WTlOIBr3 [Cm, #8] was studied in r2SCAN+rVV10, where its ρ equals 6.734 g/cm3, its average nearest-neighbor distance ⟨dNN⟩ equals 2.484 Å, its a-axis length equals 13.30 Å, its b equals 3.785 Å, its c lattice constant equals 7.965 Å and its ∠(a, c) of the conventional cell equals 108.5 degrees.
CaPdCuZn [R3m, #160] was studied in DFT-HSE06, where its volume equals 20.1 Å^3/atom.
Within DFT-HSE06, Ga3Al2PAs4 [R3m] (-0.8% uniaxial strain along [11-20]) is found to have an average lateral strain of 0.181 %.
Within DFT (LDA), YAu2Al2 [I4/mmm, #139] is found to have a DOS within ~0.2 eV of EF of 0.500 states/eV per atom.
HgCN2 (mercury(II) cyanamide) [P2_1/c, #14] (-1.5% biaxial strain in the (010) plane) was studied in OFR2, where its calculated Eg^dir equals 1.976 eV.
Within N12, V2Al [Fmmm] is found to have a DOS within ~0.2 eV of EF of 0.935 states/eV per atom, a Fermi velocity averaged over the Fermi surface of 2.891 10⁵ m/s, a direction-averaged Drude plasma frequency of 4.371 eV and a direction-averaged ρλ of 9.950 10⁻¹⁶ Ω m².
Within DFT-PBEsol, Y2O2Te [P-3m1] is found to have a hole effective mass (harmonic mean over directions) of 0.350 m_e, a Hill shear modulus of 61.46 GPa, an E_Hill of 154.6 GPa, an elastic stiffness coefficient c11 of 175.7 GPa and an elastic stiffness coefficient c12 of 71.64 GPa.
Li2SrOsO6 [Fm-3m, #225] was studied in DFT-PBEsol, where its lowest zone-centre optic mode frequency (negative when imaginary) equals -209.4 cm⁻¹.